Task: estimate the LAK ΔSCF on r²SCAN geometries result for an O atom (of a hydroxyl; neighbours In at 2.16 Å (which has 6 O), In at 2.19 Å (5 O), In at 2.63 Å (6 O); H at 0.978 Å; 0.98 Å from the defect) at two interstitial H from a split H2 (charge 0; as one H on metal and a hydroxyl; the metals nearest to either H are In at 1.9 Å, In at 2.1 Å, In at 2.6 Å, In at 2.6 Å and In at 3.1 Å) in amorphous In2O3 (remark: a learned potential made the glass; includes a lasting rearrangement of the glass).
Answer: core-level O 1s binding-energy shift (relative to its element's mean in the defect-free film) 1.48 eV

Task: estimate the HSE06 ΔSCF on r²SCAN+rVV10 geometries result for an O atom (bonded to O and Ga of the surface; accepting an H bond from O) of reacted atomic O (turned into HO2 (with OH from the slab, on Ga)) on hydroxylated β-Ga2O3(010) surface with 5.8 terminal and 5.8 bridging OH groups per nm² (coverage 0.73 × 10¹⁴ cm⁻²) (remark: not checked against measurements; other products may be lower; less sure, as electrons probably drifted into a level that the hole pulls down).
Answer: core-level O 1s binding-energy shift (relative to O bonded to 2 H in gaseous H2O) -2.38 eV

Q: What does PBEsol ΔSCF on r²SCAN+rVV10 geometries give for an O atom (in C6H5CoO; bonded to C, and to Ni of the surface) of the adsorbed product of the step CoCp(CO)2 → Co(C5H5)(CO)* + CO* on pristine nickel (111) substrate (coverage 1.20 × 10¹⁴ cm⁻²) (remark: not checked against measurements; the product may have lower forms)?
A: The core-level O 1s binding-energy shift (relative to O bonded to C in gaseous CoCp(CO)2, after adding the adsorbate-free surface's work function) is -2.80 eV.

Q: What does HSE06 ΔSCF on r²SCAN geometries give for a Zr dopant on a La site paired with interstitial O in hexagonal lanthanum sesquioxide in P-3m1, trigonal (charge +1, on the O site with 6 La at 2.73 Å, atom: O with 1 O at 1.47 Å, 1 Zr at 2.27 Å and 3 La at 2.50 to 3.11 Å, part of the defect) (remark: such values missed their lab check)?
A: The core-level O 1s binding-energy shift (relative to the mean over O's sites in the perfect crystal) is 3.10 eV.

Task: estimate the r²SCAN ΔSCF result for an O atom (neighbours Zn at 2.12 Å (which has 5 O), In at 2.13 Å (6 O), In at 2.14 Å (6 O), In at 2.26 Å (4 O); 3.0 Å from the defect) at an O vacancy holding one H (charge -1; as H on metal; the missing O was bonded to 4 In; nearest metals In at 2.0 Å, In at 2.4 Å, Zn at 2.6 Å, In at 2.8 Å and In at 2.8 Å) in a-InGaZnO (In:Ga:Zn = 10:1:1) (remark: not checked against measurements; a learned potential made the glass; it may ionize in a larger cell; metals trap two of the electrons, and in HSE06 such forms are almost never as stable as charge +1; includes a lasting rearrangement of the glass; without the cell's charged background, about 0.2 eV higher per unit of positive charge).
Answer: core-level O 1s binding-energy shift (relative to its element's mean in the defect-free film) 0.13 eV

Task: estimate the PBEsol ΔSCF on r²SCAN+rVV10 geometries result for an O atom (in C9H24N3O3Zr; bonded to H and O) of the adsorbed product of the step O-Zr(NEtMe)3* + O3 → O-Zr(NEtMe)2(NMeCHMe-OOOH)* (earlier: Zr(NEtMe)4 binds at O-H and loses NEtMe as HNEtMe) on hydroxylated α-cristobalite SiO2(101) (single silanols, 4.9 OH/nm²) (coverage 0.61 × 10¹⁴ cm⁻²) (remark: not checked against measurements; the product may have lower forms; less sure, as electrons probably drifted into a level that the hole pulls down).
Answer: core-level O 1s binding-energy shift (relative to O bonded to O in gaseous O3) -2.33 eV

Q: What does r²SCAN ΔSCF on HSE06 geometries give for an O atom (bonded to 1 H at 0.97 Å, 1 Ga at 1.85 Å and 1 Zn at 1.94 Å; bonded to the added H; 1.5 Å into the amorphous InGaZnO4 from the interface) at Sn on Ga's site with added H (charge +2; 2.0 Å into the amorphous InGaZnO4 from the interface) in a stack of a-Al2O3 on a-InGaZnO4 (remark: atoms' shifts narrowly missed their lab check; one small model of the interface; includes a wider rearrangement of the stack)?
A: The core-level O 1s binding-energy shift (relative to the same atom without the defect) is 2.56 eV.

Task: estimate the HSE06 ΔSCF result for an O atom (bonded to 2 Si at 1.62 to 1.64 Å with an angle of 138°; 2.5 Å from the defect's centre; 0.8 Å into the Si0.5Ge0.5 from the interface) at interstitial H (charge -1; 1.0 Å into the amorphous SiO2 from the interface) in a stack of SiO2 on Si0.5Ge0.5(001) biaxially strained to the Si lattice constant (remark: atoms' shifts narrowly missed their lab check; one small model of the interface; the alloy is an ordered stand-in; includes a wider rearrangement of the stack; atoms move off their sites).
Answer: core-level O 1s binding-energy shift (relative to the same atom without the defect) -0.35 eV